First-principles data

Within r²SCAN, tetragonal V2CoH6 (space group I4/mmm, No. 139) is found to have a largest atom-resolved magnetic moment of 1.35 μB, a saturation magnetization of 0.00 T, a spin polarization ratio at the Fermi energy (absolute value) of 0.00 % and a min(E_non-FM) − EFM of -121 meV per magnetic atom.

Within r²SCAN, orthorhombic YFeC (space group Imma, No. 74) is found to have a largest atom-resolved magnetic moment of 1.98 μB, a saturation magnetization of 0.00 T, a spin polarization ratio at the Fermi energy (absolute value) of 0.00 % and a min(E_non-FM) − EFM of -107.7 meV per magnetic atom.

BaNiC (space group P4322) was studied in r²SCAN (remark: the magnetic order is undecided), where its largest atom-resolved magnetic moment equals 0.03 μB, its saturation magnetization equals 0.03 T and its spin polarization ratio at the Fermi energy (absolute value) equals 0.00 %.

Within r²SCAN+DMFT at 600 K with a fixed double counting, tetragonal CoPd14Tl5BH4 (space group P4/m, No. 83) (double counting: fixed, bands: r2scan, kelvin: 600) is found to have a magnetic-ion contribution to the states at the poorer edge of the DMFT gap (0 if there is no gap or a wide band sets it) of 0.00 %.

cubic Ta15MnC16 (space group Im-3m, No. 229) was studied in r²SCAN, where its D_calc equals 13.90 g/cm^3, its ΔE vs. competing phases equals 26 meV atom⁻¹, its atomisation energy per atom equals 8.26 eV/atom and its electronic DOS g(EF) equals 0.35 per eV per atom.

Within r²SCAN with spin-orbit coupling in second variation, Fe4N (space group P-4m2) is found to have a r2SCAN orbital moment on the atom with the largest magnetic moment of 0.046 μB.

The (100) facet of tetragonal GeO2 (space group I41/amd, No. 141) was studied in r²SCAN, where its specific surface energy equals 1.12 J/m^2.

Within PBEsol+DMFT at 600 K with a fixed double counting, paramagnetic, rhombohedral NaTi(CN2)2 (space group R-3m, No. 166) is found to have an Eg (DMFT, paramagnetic) of 0.0 eV, a mass renormalisation factor within DMFT of 2.86, a DMFT Sommerfeld coefficient Cel/T per formula unit of 21.1 mJ/(mol K²), a largest equal-time local moment along one axis in DMFT of 1.47 μB and a maximum persistent local magnetic moment along one axis in the paramagnetic state (DMFT) of 0.70 μB.